First-principles data

Fe (space group Im-3m), in shear on (110) along [1-10], other stresses relaxed by PBEsol -> smallest iron–iron separation at maximum stress between atoms that were neighbours at zero strain 2.42 angstrom, maximum Fe-Fe distance at maximum stress among pairs that are neighbors at zero strain 3.15 angstrom